Task: estimate the HSE06 on r²SCAN+rVV10 geometries result for a free-standing (010)-oriented film of polar orthorhombic HfO2 (Pmn21, 8 cation layers thick) (indexed on a 3.4 × 5.1 × 3.8 Å cell, bare) (remark: not checked against measurements; it may have no barrier to the lower form; only metastable; the k-mesh can miss a band edge).
Answer: electron affinity (EA) based on the bulk conduction band edge, averaged over the top and bottom surfaces 3.21 eV

Task: estimate the HSE06-D3(BJ)//r²SCAN+rVV10 result for the reaction C2H3O2* + H2O → AcOH + OH* at a full inhibitor layer of acetic acid (bound by AcOH + OH* → C2H3O2* + H2O; 5.4 per nm²) on amorphous Al2O3 with 7.2×10¹⁴ OH/cm² (1.11 nm² cell) (remark: r2SCAN+rVV10 missed its lab check on layers' densities and losses; a higher saddle may lie on the way; one patch of a glass that a learned potential made; the slab has a lower form; the top comes before the co-reactant splits).
Answer: reaction barrier from the adsorbed state 1.36 eV and transition-state energy referenced to the reactants at infinite separation 0.47 eV

Q: What does HSE06-D3(BJ)//r²SCAN+rVV10 give for the reaction Hf(hfac)2* + 2 F* → Hf vacancy + HfF2(hfac)2(g) at a top Hf atom (originally bonded to 6 F) on amorphous form of HfOF2 (1.39 nm² cell) (remark: not checked against measurements; a state may be metastable; crowded by its periodic images; one site of one small amorphous model)?
A: The energy change on desorption of the etch product is 2.57 eV.

Task: estimate the PBEsol on HSE06 geometries result for the model's 12 Ga atoms bonded to four O in the amorphous InGaZnO4 in a stack of a-Al2O3/a-InGaZnO4 stack (remark: atoms' shifts narrowly missed their lab check; one small model of the interface).
Answer: mean initial-state Ga 2p binding energy shift relative to the average in the amorphous InGaZnO4 interior -0.03 eV, min ΔEB(Ga 2p, initial state) relative to the amorphous InGaZnO4 interior mean -0.84 eV and maximum Ga 2p binding-energy shift in the initial-state approximation, referenced to the mean in the amorphous InGaZnO4 interior 0.36 eV

Task: estimate the harmonic transition-state theory on rev-vdW-DF2 result for the reaction Ru(acac)* → Ru(CH3C(O)CHC(CH2)O)* + H* on Ru(10-15) (acac: acetylacetonate) (remark: this method missed its lab check on barriers).
Answer: log10(kf/s⁻¹) at 200 °C 10.1, log10(kf/s⁻¹) at 300 °C 10.5, log10(kf/s⁻¹) at 400 °C 10.7 and base-10 logarithm of the per-site reverse rate constant in s⁻¹ at 300 °C and unit coverages 3.9

Q: What does HSE06//r²SCAN+rVV10 give for initially bare Si0.5Ge0.5(100), with buckled dimers (p(2×2)), after adsorbing 9.8 Br per nm² (1.23 nm² cell) (remark: a rebuilt layer, which a real surface needn't reach; one random arrangement of the alloy; r2SCAN+rVV10 missed its lab check on level shifts)?
A: The valence band edge of the top half of the slab, referenced to the vacuum level is -5.54 eV and the CBM of the slab's upper half vs. vacuum is -4.11 eV.

Q: What does PBEsol (partly with r²SCAN force constants) + T-matrix and Boltzmann transport give for a zirconium substitutional on silicon in beta-silicon nitride (neutral, averaged over directions) (remark: the same calculation in r2SCAN missed its lab check; may not be converged in the phonon mesh; this method makes the pure crystal's conductivity far too high)?
A: The phononic thermal conductivity at 300 K with 1 × 10¹⁷ defects per cubic centimeter is 162 W/m-K, the lattice thermal conductivity κL (300 K, 1e18 defects/cm³) is 156 W/m-K, the lattice thermal conductivity (LTC) with 1 × 10^19 defects/cm^3 at T = 300 K is 121 W/m-K and the lattice thermal conductivity at 300 K for a defect concentration of 1 × 10²⁰ cm⁻³ is 57.4 W/m-K.

Task: estimate the DFT-PBEsol result for ZrO2 (polar orthorhombic, No. 29) doped with In and Ta on 3.12% and 3.12% of the cation sites respectively (stress-free, one quasi-random Zr30InTaO64 cell, uniform polarization reversal with the polar and spacer layers swapping roles) (remark: not checked against measurements; another path to the same state is lower).
Answer: transition-state energy for polarization switching, relative to the initial polar state 95.4 meV per formula unit